Simulation summary

According to RPBE//rev-vdW-DF2, N2 adsorbed on Mo(111) (remark: the same calculation in rev-vdW-DF2 missed its lab check) has an adsorption energy E_ads (negative = bound) of -0.43 eV and a formation energy w.r.t. NH3(g) + H2(g) of 1.18 eV.

At the rev-vdW-DF2//r2SCAN+rVV10 level, BuPO3H2 adsorbed on Si(100)-(2×1), with one Cl on each dimer atom (non-dissociative adsorption, θ = 0.42 nm⁻²) (remark: not checked against measurements; at best metastable, as a reacted form is lower in r2SCAN+rVV10; a bond of the surface opens) shows an adsorption energy (negative if bound) of -0.74 eV.

At the r2SCAN+rVV10 level, H2O adsorbed on α-quartz SiO2(10-10) with 7.6 vicinal silanols per nm² (coverage 0.76 per nm², intact) (remark: this method missed its lab check) shows an adsorption energy (negative if bound) of -0.65 eV.

At the RPBE//rev-vdW-DF2 level, SiH3Cl on the Si-terminated (110) surface of Mo5Si3 (remark: the same calculation in rev-vdW-DF2 missed its lab check) shows an adsorption energy E_ads (negative = bound) of -0.55 eV and an energy of formation from SiH4(g), HCl(g) and H2(g) of -1.23 eV.

At the rev-vdW-DF2//r2SCAN+rVV10 level, SiCl2 adsorbed on the hydrogen-terminated Si0.5Ge0.5(100) surface with a (2×1) dimer reconstruction and a single H on each dimer atom (non-dissociative adsorption, θ = 0.82 nm⁻²) (remark: not checked against measurements; one random arrangement of the alloy; at best metastable, as a reacted form is lower in r2SCAN+rVV10) shows an adsorption energy (negative if bound) of -0.63 eV.

According to ωB97M-V//r2SCAN+rVV10, Mo(NMe2)4 adsorbed on hydroxylated α-Al2O3(0001), with 15.3 bridging OH per nm² (coverage 0.73 per nm², intact) (remark: not checked against measurements) has an adsorption energy (negative if bound) of -0.88 eV.

According to vdW-DF2, SiMe3(NHSiMe3) adsorbed on bare Ru(0001) (non-dissociative adsorption, θ = 0.99 nm⁻²) (remark: the same calculation in r2SCAN+rVV10 missed its lab check; at best metastable, as a reacted form is lower in r2SCAN+rVV10) has an adsorption energy (negative if bound) of -0.64 eV.

According to CCSD(T)-corrected RPA+rSE//r2SCAN+rVV10, AlMe3 adsorbed on β-Si3N4(0001) with 6.0 Cl and 6.0 NH per nm² (coverage 0.67 per nm², intact) (remark: not checked against measurements; counts from the monomer, though the vapour can be largely dimers; at best metastable, as a reacted form is lower in r2SCAN+rVV10) has an adsorption energy (negative if bound) of -0.36 eV.

According to rev-vdW-DF2, CH3CH2CH3 on the Si-terminated (111) surface of CoSi2 (remark: this method missed its lab check) has an adsorption energy E_ads (negative = bound) of -0.29 eV and a formation energy w.r.t. CH4(g) + H2(g) of 1.04 eV.

According to rev-vdW-DF2//r2SCAN+rVV10, HF adsorbed on chlorinated monoclinic HfO2(-111), with 2.3 terminal Cl and 6.9 bridging Cl per nm² (coverage 0.76 per nm², intact) (remark: not checked against measurements; at best metastable, as a reacted form is lower in r2SCAN+rVV10) has an adsorption energy (negative if bound) of -0.32 eV.

According to rev-vdW-DF2, SiMe3(OMe) adsorbed on bare W(110) (non-dissociative adsorption, θ = 0.88 nm⁻²) (remark: the same calculation in r2SCAN+rVV10 missed its lab check) has an adsorption energy (negative if bound) of -0.84 eV.

At the rev-vdW-DF2//r2SCAN+rVV10 level, HCOOH adsorption on hydroxylated hexagonal La2O3(0001), OH coverage 10.0 nm⁻² (non-dissociative adsorption, θ = 0.83 nm⁻²) (remark: not checked against measurements; one of several forms of this termination; the surface is metastable, as it has a lower form; at best metastable, as a reacted form is lower in r2SCAN+rVV10; a bond of the surface opens) shows an adsorption energy (negative if bound) of -0.48 eV.